Task: estimate the r2SCAN+rVV10 result for C15H12N4OS (space group P-1).
Answer: slope of Eg versus pressure -107 meV/GPa, calculated hydrostatic deformation potential of the gap (dE_g/dlnV) 1.46 eV, calculated volume deformation potential of the minimum direct band gap 1.38 eV and bulk modulus 13.7 GPa

Q: What does r2SCAN give for ScPdAl3 (space group Pnma)?
A: The ħω_p is 3.70 eV, the square root of the mean-square Fermi velocity is 4.53 ×10⁵ m/s, the interconnect figure of merit ρλ is 17.1 ×10⁻¹⁶ Ω m², the lowest free-carrier plasma energy is 2.25 eV, the max. plasma freq. is 5.18 eV and the resistivity scaling figure of merit ρλ for the best axis is 9.16 ×10⁻¹⁶ Ω m².

Task: estimate the r2SCAN result for Y5Sc5Si6 (space group Amm2).
Answer: DOS(EF) 0.58 per eV per atom

Task: estimate the r2SCAN+U result for Ca2NbVO6 (space group P-1).
Answer: minimum Nb–O interatomic distance 1.97 angstrom, minimum V–O interatomic distance 1.97 angstrom and minimum Ca–O interatomic distance 2.33 angstrom